r2SCAN molecular dynamics gives the recoil ejection of Al(OH) from the surface of reconstructed variant of OH-bearing amorphous Al2O3 (17.14 eV kick of the Al(OH) group as a whole away from the surface along its normal, attached through 3 Al-O bonds, Al 1.63 Å below the topmost atom, 1.11 nm² cell at 0 K, one trajectory, fragment = kicked atoms with any co-departing ligands, minus dropped ones) (remark: a learned potential made the glass) a height of the departing fragment above its starting position at 6.26 fs of 0.53 Å, a height of the departing fragment above its starting position at 12.77 fs of 1.04 Å, a height of the departing fragment above its starting position at 19.71 fs of 1.51 Å, a height of the departing fragment above its starting position at 28.73 fs of 2.02 Å, a height of the departing fragment above its starting position at 40.56 fs of 2.51 Å and a height of the departing fragment above its starting position at 58.51 fs of 3.00 Å. LAK on r2SCAN geometries predicts that an O atom (bonded to 1 In and 3 Ga; 2.51 Å from the defect) at an O vacancy with one H 2.7 Å away (charge -1; as H on metal; the missing O was bonded to 1 In, 1 Ga and 1 Zn; the metals nearest to the vacant site are In at 1.3 Å, Ga at 1.6 Å, Zn at 2.7 Å, In at 3.1 Å and Ga at 3.4 Å) in amorphous InGaZnO4 (cooled at 270 K/ps) (remark: such values missed their lab check; a learned potential made the glass; metals trap two of the electrons, and in HSE06 such forms are almost never as stable as charge +1) has a ¹⁷O quadrupolar coupling constant C_Q of -2.26 MHz. r2SCAN molecular dynamics predicts that one impact of a neutral 25 eV Ar atom on (0001) surface of β-Si3N4 bearing 6.0 NH2 and 6.0 NH per nm², with 6.0 NH2 per nm² replaced by Cl (incident along the surface normal, aim point 0.1 Å from the topmost Si, trajectory 1.00 Å from Cl (1.7 Å above the top) and 0.10 Å from Si (0.1 Å below the top), T = 0 K) (remark: one trajectory, not a mean) has a max. Ar depth relative to the highest host atom (positive below, negative above) of -1.64 Å, a smallest projectile–Cl internuclear distance during the collision of 1.79 Å, a smallest projectile–H internuclear distance during the collision of 2.13 Å, a smallest projectile–N internuclear distance during the collision of 2.26 Å, a smallest projectile–Si internuclear distance during the collision of 2.43 Å and an energy of the most energetic Si recoil in the target of 1.01 eV. LAK on r2SCAN geometries gives an H atom (of a hydroxyl; nearest O at 0.981 and 1.97 Å; its O has In at 2.29 Å (which has 6 O), In at 2.40 Å (6 O), In at 2.44 Å (6 O)) at interstitial H (charge +1; as a hydroxyl; nearest metals In at 2.5 Å, In at 2.7 Å, In at 2.9 Å, In at 3.2 Å and In at 3.3 Å) in In-Ga-O in the amorphous phase (In:Ga at. ratio 3:1) (remark: such values missed their lab check, which had only other elements; a learned potential made the glass) a quadrupolar coupling C_Q(²H) of 0.250 MHz and an asymmetry parameter η of the electric field gradient tensor of 0.07. LAK on r2SCAN geometries predicts that GaSb (F-43m) with Pb on 3.12% of the Ga sites (5.5×10²⁰ cm⁻³) (periodic array of neutral dopants, at the undoped r2SCAN+rVV10 lattice, no spin-orbit coupling) (remark: not checked against measurements; its carriers are neither clearly free nor bound) has an energy separation of the L valley from the lowest conduction band minimum in the undoped crystal of 0.126 eV, a L-valley energy shift with respect to the CB edge due to doping of -0.012 eV, an undoped-host conduction valley offset from the CBM at 0.81 along Γ→X of 0.455 eV and an energy shift upon doping of the conduction valley at 0.81 of the Γ–X distance, measured from the band edge of 0.015 eV. RPBE gives O diffusion along the Σ13 (320)[001] symmetric tilt grain boundary in fcc Cu (remark: the same calculation in r2SCAN missed its lab check) an energy of substitutional O above the most favourable O configuration there of 0.03 eV and an energy of interstitial O above the most favourable O configuration there of 0.00 eV. ωB97M-V/SMD//B3LYP-D4 with no outer waters predicts that aqueous [Ga(C5H7O2)2(H2O)2]⁺ (octahedral, singlet, ligand bound by 4 carbonyl O; ligand, in any protonation state: acetylacetonate) has a highest occupied molecular orbital (HOMO) energy of -9.239 eV, an energy of the lowest unoccupied molecular orbital (which may be diffuse) of 0.296 eV, a solvation energy from a continuum solvent model of -254.9 kJ/mol and a magnitude of the dipole moment with the center of mass as origin of 7.90 D. hybrid DFT (HSE06) predicts that the Si_C defect near the SiO2/4H-SiC(11-20) interface after nitridation of the SiO2 (3.8 Å inside the 4H-SiC as measured from interface 2, site with 4 bonds to Si) (remark: one site in one model) has a net spin magnetic moment in charge state +2 of 0.00 μB, a shortest bond distance from the Si atom, to a neighbouring N, charge state +2 of 2.117 Å and an IAO-based partial atomic charge on Si at total charge +2 of 0.04 e.